cubic ScZrH$_6$ (scandium zirconium hydride) [No. 200] was studied in DFT-r2SCAN, where its E$_{form}$ equals -0.47 eV/atom.
Within DFT-r2SCAN, tetragonal Co-Pd-Be compound CoPdBe$_2$ [No. 123] is found to have a density of 7.80 g/cm³, a formation energy ΔE$_{cp}$ relative to the most competing phases of 1 meV/atom, an energy of cohesion of 4.50 eV/atom and a N(E$_F$) of 0.28 per eV per atom.
Within DFT-HSE06, rhombohedral AlGeTe [No. 166] is found to have a theoretical E$_{gap}$ of 1.13 eV.
Cu2WTe4 [P-42m] was studied in r2SCAN+rVV10, where its average volume per atom equals 28.3 A^3/atom.
hexagonal Y$_2$Ru$_2$I (yttrium ruthenium iodide) [No. 194] was studied in r2SCAN+rVV10, where its spin polarization of the current (negative for minority spin) equals 4 %, its v$_F$ (rms) equals 3.39 10⁵ m/s, its lowest intraband plasma frequency over all polarization directions equals 1.03 eV, its ρλ product equals 25.5 10⁻¹⁶ Ω m², its resistivity times electron mean free path along the axis where the product is smallest equals 18.1 10⁻¹⁶ Ω m² and its highest ρλ among the transport axes equals 149.2 10⁻¹⁶ Ω m².
Zr3Ru3SiP2 [P-62m] was studied in DFT-PBEsol, where its average volume per atom equals 15.1 A^3/atom.
tetragonal YTe$_5$ (yttrium telluride) [No. 129] (wavelength: 633, thickness: 10) was studied in PBE, from the optical spectrum, where its free-carrier plasma energy equals 6.65 eV.
Experiment gives CaGa2As2 (trigonal) a density of 4.793 g/cm³ (200 K, calculated from X-ray cell). rhombohedral CaGa$_2$As$_2$ (calcium gallium arsenide) [No. 166] was studied in rev-vdW-DF2, where its density equals 4.72 g/cm³, its formation energy ΔE$_{cp}$ relative to the most competing phases equals -29 meV/atom and its N(E$_F$) equals 0.01 per eV per atom.